Compound & Symmetry & System & Functional & Remark & Result \\
\hline
ordered PbSe0.5Te0.5 & R3m & - & PET-OMAD-S (machine-learned potential) & - & formation energy -0.4 eV/atom \\
Cu3In2 & P-3m1 & neutral vacancy on the In sublattice (V_In), copper-rich, 45 atoms/cell & hybrid DFT (HSE06) & doubtful: it includes the strain energy of another functional's geometry & formation energy 1.1 eV \\
ordered In0.75Ga0.25As0.75Sb0.25 & Pmm2 & neutral As antisite on the Sb site (As_Sb), supercell size: 32 atoms & DFT (r2SCAN) & - & mean outward shift of the defect site's first shell of neighbours -0.133 Å; largest shift of a host atom 0.136 Å \\
ordered PbS0.25Se0.75 & C2/m & - & hybrid DFT (HSE06) & - & calculated band gap 0.8 eV \\